Calculated properties

Within r2SCAN+rVV10, Sn₂Sr₄Se₉ (Pbam) is found to have a density of 5.18 g/cm³, an energy above competing phases of 4 meV/atom and a cohesive energy of 4.07 eV/atom. Measurements on it find a density of 5.2 g/cm³ (orthorhombic, 200 K, X-ray density).
Ga₂NiDy (Cmcm) was studied in r²SCAN, where its density equals 8.83 g/cm³, its energy above competing phases equals -20 meV/atom and its states at Fermi level equals 0.37 per eV per atom.
Within r2SCAN+rVV10, ordered CuInSe₁.₅S₀.₅ (C2) is found to have a density of 5.57 g/cm³, an energy above competing phases of 2 meV/atom and a cohesive energy of 3.65 eV/atom.
Within r²SCAN, Hf3AlO (Cmcm) is found to have a density of 11.66 g/cm³, an energy above competing phases of 54 meV/atom, a cohesive energy of 6.41 eV/atom and a states at Fermi level of 0.47 per eV per atom.